{"formula": "orthorhombic Pd7Pt2In3", "sg": "Fmmm", "xc": "r²SCAN", "plasma frequency ω_p [eV]": 4.95, "square root of the mean-square Fermi velocity [×10⁵ m/s]": 6.11, "figure of merit ρ_0λ [×10⁻¹⁶ Ω m²]": 13.0, "lowest free-carrier plasma energy [eV]": 4.48, "largest principal value of ω_p [eV]": 5.68, "figure of merit ρλ along the optimal transport axis [×10⁻¹⁶ Ω m²]": 9.88}
{"formula": "Sc2AuAlC", "sg": "P4/mmm", "xc": "r²SCAN", "interband ε_2 at 0.5 eV": 32, "interband ε_2 at 0.75 eV": 32, "interband ε_2 at 1 eV": 35, "interband ε_2 at 1.25 eV": 20, "interband ε_2 at 1.5 eV": 15, "interband ε_2 at 2 eV": 13}
{"formula": "EuIrAl4Si2", "sg": "P4/mmm", "xc": "r²SCAN", "interband ε_2 at 3 eV": 16, "interband ε_2 at 5 eV": 9.6}
{"formula": "PaPt5", "sg": "F-43m", "xc": "r²SCAN", "modulus of elasticity in shear [GPa]": 93.1, "tensile modulus [GPa]": 247, "Poisson's ratio ν": 0.33, "ρ [g/cm3]": 19.2, "bulk modulus (K) [GPa]": 239, "elastic anisotropy index Aᵁ": 0.20}
{"formula": "BaLa5Ag6", "sg": "Cmmm", "xc": "r²SCAN", "⟨V_Bader⟩(Ba) [Å3]": 27.6, "⟨V_Bader⟩(La) [Å3]": 25.4, "⟨V_Bader⟩(Ag) [Å3]": 31.5}
{"formula": "trigonal LaCr(AsO4)2", "sg": "P-3m1", "xc": "r2SCAN+U", "mean combined spin moment of each Cr atom and the polarization it induces [Bohr magnetons]": 3}
{"formula": "monoclinic C8H20N2O10", "sg": "P21/c", "xc": "r2SCAN+rVV10", "⟨V_Bader⟩(C) [Å3]": 6.9, "⟨V_Bader⟩(H) [Å3]": 4.2, "⟨V_Bader⟩(O) [Å3]": 16.5, "⟨V_Bader⟩(N) [Å3]": 12.3}
{"formula": "RaMg2RuH8", "sg": "P42/mmc", "xc": "HSE", "calculated min. direct gap [eV]": 3.39, "calculated band gap with SOC [eV]": 3.24, "calculated lowest direct energy gap with spin–orbit effects [eV]": 3.30}